Task: estimate the DFT-r2SCAN result for an O atom (bonded to 3 In and 1 Zn at 2.02 to 2.22 Å) in a-InGaZnO4 at a low density of 5.24 g/cm³ (pristine, quenched model 2) (remark: such values missed their lab check; a learned potential made the glass).
Answer: ¹⁷O QCC (C_Q) 1.80 MHz and η_Q 0.23

Task: estimate the DFT-r2SCAN result for Mo at the (10-12)[1-210] symmetric tilt grain boundary of hcp Ru (solute swapped for a Ru atom 1.3 Å from the plane of the boundary, one per 0.69 nm² of boundary area) (remark: this method missed its lab check).
Answer: energy of the segregated solute minus that of the solute on a substitutional site in bulk Ru -0.14 eV

Task: estimate the harmonic transition-state theory on r²SCAN+rVV10//rev-vdW-DF2 result for the dissociation of adsorbed OH into adsorbed H and O on the Ni-terminated δ-Ni2Si(100) surface (lattice parameters b < a < c) (remark: the same calculation in rev-vdW-DF2 missed its lab check on barriers).
Answer: lg(k_fwd/s⁻¹) at 200 °C 1.4, lg(k_fwd/s⁻¹) at 300 °C 3.4, lg(k_fwd/s⁻¹) at 400 °C 4.9 and log10 of the reverse reaction rate per site in s⁻¹ at unit coverages and 300 °C 3.3

Task: estimate the rev-vdW-DF2 result for a 4-atom Mn cluster on α-cristobalite SiO2(101) with 4.9 single silanols per nm² (unreacted with the surface) (remark: the same calculation in r2SCAN+rVV10 missed its lab check; rests on an intact structure that is metastable against reacting with the surface; its magnetic state differs between methods).
Answer: energy of the heaped or upright form less the flat-lying form -0.30 eV